DFT results

r²SCAN+rVV10 run on barium calcium silicide BaCaSi in #189 finished: density = 3.48 g/cm³, cohesive energy = 3.58 eV/atom, states at Fermi level = 0.014 per eV per atom